Simulation summary

4H-SiC (space group P63mc), O on C's site, 4H polytype, hexagonal (h) C site, charge +1, 1 unpaired electron, no free-carrier scattering, averaged over directions; PBEsol (partly with r2SCAN force constants) + T-matrix and Boltzmann transport (remark: the same calculation in r2SCAN missed its lab check on dopants that give free carriers; the defect's scattering is probably a little low; leaves out scattering by the defect's spin or reorientation; from a small supercell, whose images affect the defect strongly); phononic thermal conductivity at 300 K with 1 × 10¹⁷ defects per cubic centimeter 424 W/(m·K); κ$_L$ at 300 K with 1 × 10¹⁸ defects/cm³ 410 W/(m·K); lattice thermal conductivity κ$_l$ (300 K, 1e19 defects/cm³) 333 W/(m·K); 300 K lattice thermal conductivity at a defect density of 1E20 cm-3 180 W/(m·K)